Simulation summary

formula & symmetry & case & theory & remark & result \\
\hline
Ir at the Σ17 (530)[001] STGB in bcc Mo & - & Mo substitutional site, 2.6 Å off the boundary plane, 1 solute/0.87 nm² & r2SCAN & this method missed its lab check & segregation energy relative to a substitutional site in bulk Mo (negative = favorable segregation) -0.49 eV \\
amorphous InGaZnO$_{4}$ with a low mass density of 5.53 g cm⁻³ & - & Zn atom (bonded to 4 O; 3.49 Å from the defect) at interstitial H (charge +1; as a hydroxyl; nearest metals Zn at 2.4 Å, Ga at 2.7 Å, Zn at 2.8 Å, Ga at 2.8 Å and Zn at 2.9 Å) & r2SCAN & not checked against measurements; a learned potential made the glass; without the cell's charged background, about 0.2 eV higher per unit of positive charge; with the core hole its sign may differ & initial-state ΔBE(Zn 1s) vs. the Zn mean in the defect-free film -0.15 eV; initial-state Zn 1s core-level binding energy shift relative to the same atom in the defect-free structure 0.06 eV \\
alpha-Al$_{2}$O$_{3}$ & - & Y$_{Al}$–Y$_{Al}$ center, charge 0, atom: Y with 7 O at 2.06 to 3.04 Å, part of the defect & PBEsol ΔSCF on r2SCAN geometries & such values missed their lab check, which had only other elements & Y 3d binding energy minus that of yttrium substituting for aluminum in charge state 0 -0.03 eV \\
monoclinic HfO$_{2}$ & - & C$_{O}$–Ca$_{Hf}$ center, charge state +2, at the O site coordinated by 3 Hf at 2.04–2.14 Å & r2SCAN & such values missed their lab check & initial-state ΔE$_{B}$(O 1s), defective minus perfect crystal, for a single atom 3.2 Å from the defect centre (lower signed value of 2 site types there) -0.20 eV; initial-state chemical shift of the oxygen 1s binding energy, referenced to the perfect lattice, for the atom with the higher value of 2 distinct kinds lying 3.2 Å from the centre of the defect 0.69 eV; ΔE$_{B}$(O 1s) w.r.t. perfect bulk (initial-state approx., 1 atom, 3.3 Å from defect center) 0.58 eV; ΔE$_{B}$(O 1s) w.r.t. perfect bulk (initial-state approx., 1 atom, 3.5 Å from defect center) 0.53 eV; ΔE$_{B}$(O 1s) w.r.t. perfect bulk (initial-state approx., 1 atom, 3.7 Å from defect center) 0.01 eV; ΔE$_{B}$(O 1s) w.r.t. perfect bulk (initial-state approx., 1 atom, 3.9 Å from defect center) 0.71 eV \\
nitrogen solute at the Σ3[1$\bar{1}$0](111) symmetrical tilt grain boundary in body-centered cubic tantalum & - & Γ = 1/0.76 atoms/nm² & r2SCAN & only its sign was checked against measurements; the host has moments that may be an artifact & change in ideal work of separation per segregant atom, Rice-Wang thermodynamic model, segregant at its most favourable site on either fracture surface (negative if embrittling) 0.47 eV; work of separation with solute minus that without, per area (solute at the most stable site of either fracture surface) 0.10 J/m² \\
a single Ru adatom on two layers of pseudomorphic Ag on Pt(111) & - & - & PBEsol & the same calculation in r2SCAN+rVV10 missed its lab check on metal adatoms; the added element's arrangement is assumed & E$_{ad}$, free-atom reference (negative for exothermic adsorption) -3.064 eV \\
GaN & - & Cd$_{Ga}$–F$_{N}$ center, minimum-energy configuration at every charge state & HSE06 & not checked against measurements & lowest principal value of the force dipole tensor at defect charge q = -1, Fermi level at the top of the valence band (positive when it dilates the crystal) 9.1 eV; middle of the three eigenvalues of the elastic dipole P, charge state q = -1, Fermi level pinned at the VBM, P > 0 for expansion 12.7 eV; maximum eigenvalue of the elastic dipole tensor P$_{ij}$ for q = -1 and E$_{F}$ = E$_{VBM}$ (positive = expansive) 23.7 eV \\
α-cristobalite SiO2(101) with 4.9 single silanols per nm² & - & band of the Si-O stretch of O bonded to Hf and Si (mixed with the Hf-O stretch of O bonded to Hf and Si; one mode per cell) at the reacting site after the step O-HfCl3* + tBuOH → O-HfCl2(OtBu)* + HCl (earlier: HfCl4 binds at O-H and loses Cl as HCl), 1.6 nm² cell & PBEsol & such values missed their lab check in r2SCAN+rVV10; the product may have lower forms & band position (harmonic approximation) 1016 1/cm \\
gas-phase formation of Ti(NH$_{2}$)$_{2}$Cl$_{2}$ and HCl from Ti(NH$_{2}$)Cl$_{3}$ and NH$_{3}$ by protonolysis & - & - & transition-state theory with Eckart tunneling on PW6B95-D3(BJ)//ωB97X-D3(BJ) & the same calculation in ωB97M-V missed its lab check on rates & log10 rate constant (cm3 molecule-1 s-1, 100 °C, high-P limit) -23.4; log10 rate constant (cm3 molecule-1 s-1, 200 °C, high-P limit) -21.4; log10 rate constant (cm3 molecule-1 s-1, 300 °C, high-P limit) -20.1; log10 rate constant (cm3 molecule-1 s-1, 400 °C, high-P limit) -19.1 \\
H transfer from adsorbed SiH$_{3}$CH$_{3}$ to the surface, leaving adsorbed SiH$_{2}$CH$_{3}$, on Si-terminated C54-TiSi$_{2}$(111) already bearing 4.4 CH$_{3}$CH(CH$_{3}$)O per square nanometer & - & periodic surface cell of 1.36 square nanometres & rev-vdW-DF2 & this method missed its lab check on clean surfaces' barriers; the layer has a lower arrangement that the search missed; the saddle has no imaginary mode on a rigid slab; the surface itself rearranges; counts from the reactant's rearranged layer; the top may be too high, as its layer is in a higher form than the reactant's; the search may have missed a lower arrangement of the layer; a reactant or product has no intact minimum & apparent activation energy relative to the gas-phase reactant 1.05 eV \\
TaN & P$\bar{6}$m2 & Sn diffusion by exchange with a vacancy, replacing nitrogen, with a nitrogen-site vacancy as its partner & optB86b-vdW on r2SCAN geometries & not checked against measurements; a structure wasn't relaxed in its final electronic state; activation energies built on it missed their lab check & migration energy in the (001) plane 4.34 eV; upper bound on the migration barrier for three-dimensional diffusion 5.73 eV; maximum saddle-point energy of the dopant-moving jumps, with the lowest dopant–vacancy pair as zero 3.56 eV \\
amorphous 2:1:3 indium-gallium-zinc oxide & - & In atom (bonded to 5 O; 3.57 Å from the defect) at an O vacancy with one H 2.2 Å away (charge -1; as H on metal; the missing O was bonded to 1 Ga and 2 Zn; the metals nearest to the vacant site are In at 1.6 Å, In at 1.8 Å, Ga at 2.5 Å, Zn at 2.6 Å and Zn at 3.2 Å) & HSE06 on r2SCAN geometries & such values missed their lab check, which had only other elements; a learned potential made the glass; the structure isn't a minimum in HSE06; metals trap two of the electrons, and in HSE06 such forms are almost never as stable as charge +1; includes a lasting rearrangement of the glass & C_Q(¹¹⁵In) -277 MHz \\
monoclinic ZrO$_{2}$ & P2$_{1}$/c & O$_{i}$, spin magnetic moments of 1 and 0 μB in charge states -1 and -2, respectively & HISS & one charge is never the lowest (negative U); the host also self-traps holes; such values missed their lab check & emission FWHM at 0 K for hole capture in charge state -2 0.58 eV \\
PtAl & P2$_{1}$3 & rearranged defect that replaces one Al with N & RPBE + defect scattering theory & not checked against measurements; only the initial slope, as a whole at.% may add far less; may not be converged with the cell's size; less reliable, as a host atom has left its site; spin-orbit coupling would change it & dilute-limit defect resistivity per at.% 185 μΩ cm per at.% \\
AlN & - & Os$_{Al}$, charge 0, spin 1/2, about Cs symmetry, nucleus: N with 3 Al at 1.86 to 1.88 Å and 1 Os at 2.00 Å, 2.0 Å from the atom with the most spin & DD-PBE0 on HSE06 geometries & - & a$_{iso}$(¹⁴N) 2.89 MHz; dipolar hyperfine coupling T of ¹⁴N (A∥ = A$_{iso}$ + 2T) 3.06 MHz; ¹⁴N NQCC -1.22 MHz; Voronoi spin population of the atom 0.048 electrons \\
zinc- and silicon-codoped wurtzite Al$_{0.75}$Sc$_{0.25}$N, with 4.17% and 4.17% of cation sites occupied, respectively & - & zero external stress, single Al$_{32}$Sc$_{12}$Si$_{2}$Zn$_{2}$N$_{48}$ SQS cell, concerted ferroelectric switching via layered hexagonal geometry & r2SCAN & not checked against measurements & activation barrier for ferroelectric switching 142.9 meV per formula unit; total energy change on polarization reversal with the dopant configuration frozen 6.2 meV per formula unit; half the switched polarization along c 117.8 μC cm⁻² \\
ZrSiO$_{4}$ & I4$_{1}$/amd & F$_{O}$–P$_{Si}$ center, charge -1, spin 1/2, about C1 symmetry, nucleus: O with 1 Si at 1.62 Å and 2 Zr at 2.21 to 2.24 Å, 5.65 Å from the atom with the most spin & r2SCAN on HSE06 geometries & this charge is never the stable one & Voronoi spin population of the atom 0.010 electrons \\
am-In$_{2}$O$_{3}$ & - & O atom (bonded to 4 In at 2.12 to 2.37 Å), defect-free quenched configuration #7 & r2SCAN & such values missed their lab check; a learned potential made the glass & ¹⁷O C_Q -1.87 MHz; η (EFG) 0.27 \\
gas-phase oxidative addition Cu(hfac) + Si2H6 → Cu(SiH3)2(hfac) & - & hfac: hexafluoroacetylacetonate & ωB97M-V//ωB97X-D3(BJ) & this method missed its lab check on transition metals' reaction enthalpies; the bond is only partly broken in the product & ΔG of reaction at 100 °C and 1 bar -20.8 kJ mol⁻¹; ΔG of reaction at 200 °C and 1 bar -4.0 kJ mol⁻¹; ΔG of reaction at 300 °C and 1 bar 12.8 kJ mol⁻¹; ΔG of reaction at 400 °C and 1 bar 29.5 kJ mol⁻¹ \\
β-Ga2O3 & C2/m & F on O's site next to Sn on Ga's site, charge 0, on the O site with 3 Ga at 1.84 to 1.94 Å and the Ga site with 6 O at 1.94 to 2.07 Å & r2SCAN & such values missed their lab check & ΔE$_{B}$(O 1s) w.r.t. perfect bulk (initial-state approx., 1 atom, 2.4 Å from defect center) 0.05 eV; ΔE$_{B}$(O 1s) w.r.t. perfect bulk (initial-state approx., 1 atom, 2.6 Å from defect center) -0.03 eV; initial-state ΔE$_{B}$(O 1s), defective minus perfect crystal, for a single atom 2.9 Å from the defect centre (lower signed value of 2 site types there) -0.22 eV; initial-state chemical shift of the oxygen 1s binding energy, referenced to the perfect lattice, for the atom with the higher value of 2 distinct kinds lying 2.9 Å from the centre of the defect 0.05 eV; initial-state O 1s core-level binding energy shift relative to pristine bulk for an atom 3.0 Å from the defect center (3rd highest value among 3 inequivalent site types at that distance) -0.11 eV; initial-state O 1s core-level shift (ΔBE) from pristine bulk for one atom in the shell 3.0 Å from the defect center, ranked 2nd of the shell's 3 site classes by decreasing value 0.24 eV \\
an extra S atom in amorphous TiN & - & mean over cells, at the most stable site & r2SCAN & a most stable site has a host atom moved to another place, and a lower one may have been missed; a learned potential made the glass & nearest-neighbour distance of S 2.41 Å; sulfur coordination number 6 \\
amorphous In-Ga-Zn oxide (In:Ga:Zn = 1:1:2) & - & Ga atom (neighbours O at 1.83, 1.83, 1.83 and 1.93 Å; nearest metal Ga at 2.90 Å; 2.41 Å from the defect) at interstitial H (charge +1; as a hydroxyl; nearest metals Ga at 2.4 Å, Zn at 2.5 Å, Ga at 2.7 Å, Zn at 2.8 Å and In at 2.9 Å) & HSE06 on r2SCAN geometries & such values missed their lab check; a learned potential made the glass & ⁷¹Ga quadrupole coupling C_Q (eQV_zz/h) 18.8 MHz; η (EFG) 0.34 \\
polar Pca2₁ phase of HfO$_{2}$ with 12.5 cat.% Sc and compensating vacancies on 3.12% of O sites & - & in-plane lattice fixed to the polar phase's (111) plane at +2% biaxial strain, most stable orientation of this phase, one Hf$_{28}$Sc$_{4}$O$_{62}$ special quasirandom structure & r2SCAN+rVV10 & not checked against measurements & calculated VBM–CBM gap (counting any defect levels) 4.09 eV \\
CH$_{3}$CH(CH$_{3}$)OH* → CH$_{3}$CH(CH$_{2}$)OH* + H* on Rh(111) precovered with 1.3 hfac nm⁻² & - & 1.57 nm² cell, hfac: hexafluoroacetylacetonate & optB88-vdW//rev-vdW-DF2 & the same calculation in rev-vdW-DF2 missed its lab check on clean surfaces' barriers & activation barrier relative to the adsorbed reactant 0.68 eV \\
IrAl & Pm-3m & randomly placed Mg atoms on Al sites, 25.0 per 100 lattice sites, or 50% of the Al sites & PBEsol & - & Fermi-level DOS per atom 0.25 states/(eV atom) \\
chlorine-on-oxygen substitutional defect in amorphous indium-gallium-zinc oxide (In:Ga:Zn molar ratio of 4:2:3) & - & site: O, original bonds: O–In 2.07 Å, O–In 2.10 Å, O–In 2.17 Å & HSE06 & a learned potential made the glass; not checked against measurements; one site in one model & Fermi level, counted upwards from the conduction band minimum, at which the ion takes two electrons and parts into a neutral O vacancy and a distant ion (charge +1) 0.73 eV \\
amorphous In-Zn-O with In:Zn = 2:1 & - & O atom (bonded to 4 In at 2.08 to 2.31 Å), defect-free quenched configuration #8 & r2SCAN & such values missed their lab check; a learned potential made the glass & ¹⁷O C_Q -2.95 MHz; η (EFG) 0.31 \\
reaction AlH(CH3)2* → Al(CH3)2* + H* on Al-terminated γ-TiAl(110) precovered with 7.3 Br per nm² & - & periodic surface cell of 1.37 square nanometres & RPBE//rev-vdW-DF2 & the layer has a lower arrangement that the search missed; the barrier may be too high, as the path starts above the reactants' lowest state; the saddle has no imaginary mode on a rigid slab; the surface itself rearranges; may include a further rebuilding of the surface; it binds differently on the clean surface & transition-state destabilization relative to the clean surface, both energies referenced to the gas (positive = less stable) 1.47 eV \\
parallel bilayer CdCl$_{2}$/SnSe$_{2}$ with CdCl$_{2}$ uppermost, stacking halfway between AbC AbC and AbC BcA (sites lettered from the bottom, anions in capitals) & - & stacking written from the bottom layer up, anion sites capitalized, lattice mismatch fully accommodated by strain & RPA@PBEsol on r2SCAN+rVV10 geometries & not checked against measurements; sensitive to the layer spacing, which this method didn't relax & stacking energy relative to AbC AbC 9.97 meV per unit cell \\
entrance-channel complex of the gas-phase MoCl$_{5}$ + Al(C$_{2}$H$_{5}$)$_{3}$ → Mo(C$_{2}$H$_{5}$)Cl$_{4}$ + Al(C$_{2}$H$_{5}$)$_{2}$Cl exchange reaction & - & spin-1/2 state & ωB97X-D3(BJ) & - & entropy difference ΔS vs. free reactants (298 K, 1 bar) -180.9 J/(mol K); net Hirshfeld charge on the first reactant moiety 0.29 e; excess of spin-up over spin-down electrons on the first reactant's atoms 0.99 \\
MgO & Fm-3m & Ga on Mg's site next to Ti on Mg's site, charge -1, spin 1, about C2v symmetry, nucleus: O with 4 Mg at 1.90 to 2.11 Å and 1 Ti at 2.16 Å, 2.16 Å from the atom with the most spin, mean of 2 alike & HSE06 & - & ¹⁷O isotropic hyperfine coupling constant 0.92 MHz; anisotropic ¹⁷O hyperfine coupling constant b (A∥ = a + 2b) -2.37 MHz; ¹⁷O quadrupole coupling constant 2.01 MHz; quadrupole asymmetry parameter 0.11; Voronoi spin population of the atom 0.044 electrons; l = 1 component of the spin population in the atom's PAW sphere 0.015 electrons \\
Si on Hf's site in a stack of monoclinic HfO2(001) between TiN(111) electrodes & - & 2.4 Å from the electrode's outer plane at interface 1, at a site bonded to 6 O, 6.3×10¹³ per cm² & PBEsol & one site in one model; the defect moves or rebonds away from this site; another form of the defect shifts it differently; the oxide holds a little charge at the Fermi level; only its sign was checked against measurements & electron injection barrier shift (positive = EWF increase) 0.19 eV \\